Calculated properties

At the r2SCAN+D3(BJ)-ATM level, Vac_O⁰ (next to 1 Cu and 3 In) in CuIn4AlO8 in No. 216 (supercell of 28 atoms) shows a density of states within about 0.4 eV of the Fermi level of 0.263 states/eV per atom, a net spin moment of the cell of 0.000 μB and a largest spin moment on one atom of 0.000 μB. According to r2SCAN+rVV10, Co_Cu (site 1 of 2) in Cu2SbTe3 in No. 9 (1/12 substitution) has a density of states within about 0.4 eV of the Fermi level of 0.456 states/eV per atom. At the PBEsol level, Vac_Mo⁰ (site 4 of 7) in ordered W0.25Mo1.75N in No. 25 (supercell of 24 atoms) shows a density of states within about 0.4 eV of the Fermi level of 0.558 states/eV per atom. According to r2SCAN, V4AuAlB2 in Amm2 has a density of states within about 0.4 eV of the Fermi level of 0.522 states/eV per atom. According to r2SCAN+D3(BJ)-ATM, P_S (site 4 of 4) in TaW3S8 in No. 44 (1/16 substitution) has a density of states within about 0.4 eV of the Fermi level of 0.248 states/eV per atom. At the r2SCAN level, H_i⁰ in Sc2MnPt9 in No. 123 (supercell of 24 atoms) shows a density of states within about 0.4 eV of the Fermi level of 0.617 states/eV per atom, a spin polarisation near the Fermi level of 10.79 %, a net spin moment of the cell of 9.45 μB and a largest spin moment on one atom of 4.205 μB. At the r2SCAN level, CeIrIn5 in No. 123 shows a density of states within about 0.4 eV of the Fermi level of 0.536 states/eV per atom, a spin polarisation near the Fermi level of 30.93 % and a largest spin moment on one atom of 0.890 μB. At the SG4 level, Sc4Pd2AgGa in No. 166 shows a density of states within about 0.4 eV of the Fermi level of 0.761 states/eV per atom. At the SCAN+rVV10 level, H_i⁰ in Sc4CSb2 in No. 139 (supercell of 35 atoms) shows a density of states within about 0.4 eV of the Fermi level of 0.676 states/eV per atom. At the r2SCAN level, In_Si in Sc3CuZn3Si2 in No. 157 (1/6 substitution) shows a density of states within about 0.4 eV of the Fermi level of 0.303 states/eV per atom. According to r2SCAN, a neutral Rh-on-Ir antisite in Mg3Ir2RhSn3 in P-62m (27-atom cell) has a density of states within about 0.4 eV of the Fermi level of 0.414 states/eV per atom. At the r2SCAN level, Ga_Si in GdRu2Si2 in No. 139 (doped with 10% gallium) shows a density of states within about 0.4 eV of the Fermi level of 0.484 states/eV per atom, a spin polarisation near the Fermi level of -2.88 %, a net spin moment of the cell of 36.42 μB and a largest spin moment on one atom of 6.843 μB. At the HSE06 level, Ga_Sn in SnGe5 in No. 11 (1/8 substitution) shows a density of states within about 0.4 eV of the Fermi level of 0.099 states/eV per atom. According to HSE12s, Vac_Cu⁰ in Hf3AuCu2Zn3 in No. 157 (supercell of 27 atoms) has a density of states within about 0.4 eV of the Fermi level of 0.565 states/eV per atom. At the r2SCAN level, Ga substituting for B (9-fold site) in V2MoB4 in Immm (1 in 20) shows a density of states within about 0.4 eV of the Fermi level of 0.404 states/eV per atom. At the r2SCAN+rVV10 level, Sb_W in NbW3CN3 in No. 187 (1/9 substitution) shows a density of states within about 0.4 eV of the Fermi level of 0.334 states/eV per atom. According to r2SCAN, Ta2RuAl3 in No. 194 has a density of states within about 0.4 eV of the Fermi level of 0.611 states/eV per atom. According to rev-vdW-DF2, I_S (site 3 of 3) in Ta4MoS3Se7 in No. 8 (1/9 substitution) has a density of states within about 0.4 eV of the Fermi level of 0.533 states/eV per atom. At the HSE12 level, Y_Ca in CaAl3Ge in No. 1 (1/5 substitution) shows a density of states within about 0.4 eV of the Fermi level of 0.341 states/eV per atom. According to PBEsol, MoMnGaN in No. 164 has a density of states within about 0.4 eV of the Fermi level of 0.645 states/eV per atom, a spin polarisation near the Fermi level of -28.63 % and a largest spin moment on one atom of 1.500 μB. According to r2SCAN, Li_Ag in Mg2Sc3Ag in No. 123 (doped with 25% lithium) has a density of states within about 0.4 eV of the Fermi level of 0.962 states/eV per atom. According to r2SCAN+rVV10, Pd2In in No. 62 has a density of states within about 0.4 eV of the Fermi level of 0.365 states/eV per atom. At the r2SCAN level, HfAg7Au in No. 44 shows a density of states within about 0.4 eV of the Fermi level of 0.500 states/eV per atom and an energy of mixing from HfAu8 and HfAg8 in the I4/mmm structure of -15.30 meV/atom. According to LDA, a neutral Zr vacancy (7-fold site) in Zr5Si4 in P63/mcm (36-atom cell) has a density of states within about 0.4 eV of the Fermi level of 0.590 states/eV per atom. At the PBEsol level, Ta4Nb2MoWCo4 in No. 38 shows a density of states within about 0.4 eV of the Fermi level of 0.929 states/eV per atom, a highest zone-centre vibration of the computed cell of 344.7 cm⁻¹ and an energy of mixing from Ta2NbMoCo2 and Ta2NbWCo2 in the Fmm2 structure of -0.282 meV/atom. At the optPBE-vdW level, Pt2CuAl3 in No. 115 shows a density of states within about 0.4 eV of the Fermi level of 0.386 states/eV per atom. At the AM05 level, Co_Rh (6-fold site) in Yb4Rh7Sb6 in No. 229 (1/14 substitution) (remark: 4f moments left out) shows a density of states within about 0.4 eV of the Fermi level of 0.425 states/eV per atom, a spin polarisation near the Fermi level of -4.10 % and a largest spin moment on one atom of 0.957 μB. According to r2SCAN+D3(BJ), a neutral N interstitial in 1T-PtSe2 in P-3m1 (27-atom cell) has a density of states within about 0.4 eV of the Fermi level of 0.206 states/eV per atom. According to PBEsol, Hg substituting for Al in TiNb2Ru4Al in R-3m (1 in 4) has a density of states within about 0.4 eV of the Fermi level of 0.568 states/eV per atom. At the rev-vdW-DF2 level, Hf2V3Co in No. 166 shows a density of states within about 0.4 eV of the Fermi level of 1.024 states/eV per atom. According to HSE06, Re_Mo in Nb3Mo3AgAl in No. 146 (doped with 8.33% rhenium) has a density of states within about 0.4 eV of the Fermi level of 0.735 states/eV per atom. According to r2SCAN, Ga3AlP2Sb2 in No. 8 has a density of states within about 0.4 eV of the Fermi level of 0.040 states/eV per atom.